CaPdNiP₂ (I4̄m2)
functional: HISS
calculated band gap: 0.00 eV

scheelite-type YVO4 (I41/a), Hf substituting for V, 1 in 4
functional: PBEsol
net spin moment of the cell: 1 μB
largest spin moment on one atom: 0.143 μB

C-type gadolinium(III) oxide, Gd-site vanadium (site 2 of 2), 1-in-16 replacement
functional: PBEsol
lattice constant a: 10.63 Å
mean distance from the doped site to its 6 nearest neighbours: 2.115 Å
change in volume per atom: -2.381 %

HfZrTaS6 (P312), neutral Ta interstitial, 27-atom cell
functional: OFR2
density of states within about 0.4 eV of the Fermi level: 0.357 states/eV per atom